Fe on Mo's site beside O on S's site in free-standing monolayer 2H-MoS2 by r2SCAN+rVV10 (remark: a lower bound, as the guest's own compounds aren't counted; not checked against measurements) → neutral defect formation energy under Mo-rich conditions (Fe referenced to bcc Fe, O to O2 gas) 0.76 eV, neutral defect formation energy under S-rich conditions (Fe referenced to bcc Fe, O to O2 gas) -0.63 eV
tellurium-for-selenium substitution paired with a neighbouring selenium vacancy within the same selenium sublayer of free-standing 1L 2H-WSe2 by r2SCAN+rVV10 (remark: a lower bound, as the guest's own compounds aren't counted; not checked against measurements) → neutral defect formation energy under W-rich conditions, with μ_Te referenced to solid Te 2.12 eV, neutral defect formation energy under Se-rich conditions, with μ_Te referenced to solid Te 3.74 eV